Simulation summary

crystal & space group & system & theory & result \\
\hline
BePr$_2$Sb$_4$ & P$\bar{4}$m2, tetragonal & - & r2SCAN+rVV10 & compression modulus 68 GPa \\
CdMgBaSe$_3$ & Cmcm, orthorhombic & - & HSE06 hybrid DFT & computed E$_g$^dir 2.81 eV; computed E$_g$ (with SOC) 2.71 eV \\
Cu$_4$KSb$_2$ (0001) surface & R$\bar{3}$m, rhombohedral & - & DFT (PBEsol) & vacuum work function 1.4 eV \\
BaCdSe$_2$O$_6$ & Pnma, orthorhombic & - & r2SCAN meta-GGA & density 5.16 g/cm³; formation energy ΔE$_{cp}$ relative to the most competing phases 4 meV/atom; energy of cohesion 4.11 eV per atom \\
AlGaCu$_2$Se$_2$S$_2$ & C2, monoclinic & - & r2SCAN, averaged at 300 K, over all directions & mean hole effective mass m$_h$* 1.04 m_e \\
CdHgMg$_2$S$_4$ & I$\bar{4}$, tetragonal & - & r2SCAN+rVV10 & shear modulus G 17 GPa; Young's modulus (Y) 48 GPa \\
TaBaRbS$_4$ & Pnma, orthorhombic & gap: HSE06, wavelength: 589, thickness: 500 & an independent-particle absorption spectrum (r2SCAN, shifted to HSE06's gap) & computed absorption onset relative to the band gap 0.03 eV; n(589 nm) 2.28; birefringence value (Δn) at λ = 589 nm 0.035 \\
Y2GaAs & Cmcm & (101) surface & r2SCAN+rVV10 & specific surface energy 1.1 J/m2 \\
Zn$_2$Ag$_9$Sr & I4$_1$/amd, tetragonal & - & DFT (PBEsol) & shear modulus G 27 GPa; Young's modulus (Y) 73 GPa \\
Gd2HgO4 & C2/m & (010) surface & HSE06, as a correction to r2SCAN+rVV10 & HSE06 ionization potential 5.62 eV; HSE06 electron affinity 1.92 eV \\
WFe$_2$O$_6$ & P4$_2$/mnm, tetragonal & - & r2SCAN meta-GGA & largest atom-resolved magnetic moment 3.84 μ_B; J$_s$ 0.00 T; E(lowest non-FM order) − E(FM) -158 meV per magnetic atom \\
Nb$_5$Ge$_3$ & I4/mcm, tetragonal & - & r2SCAN, quasi-harmonic to first order & average linear CTE at 300 K (r2SCAN) 7.6 ×10⁻⁶ K⁻¹; mean linear CTE (300–1000 K, r2SCAN) 8.1 ×10⁻⁶ K⁻¹; r2SCAN-calculated mean Grüneisen constant at 300 K 1.81; constant-volume thermal pressure coefficient at 300 K from the r2SCAN functional 4.25 MPa/K \\